Calculated properties

orthorhombic Zr3AlSe [Cmcm], same cell size and shape as Zr3AlS / OFR2 / electronic density of states near the Fermi level (within about 0.2 eV): 0.758 states/eV per atom
monoclinic Li4CdN2 [C2/m], +2.4% equibiaxial strain in (0001) / GGA-PBEsol (remark: doubtful) / electron band mass: 0.62 m0
monoclinic Pt5PdS12 [C2/m] / PET-MAD-S 1.6 (machine-learned potential) (remark: doubtful: it includes the strain energy of another functional's geometry) / E_f: -0.46 eV/atom
triclinic C12H12Cl4N2Ni [P-1] / PET-OMat-S+D3(BJ) (machine-learned potential) (remark: without LO-TO splitting) / highest Γ-point phonon frequency: 3177 cm^-1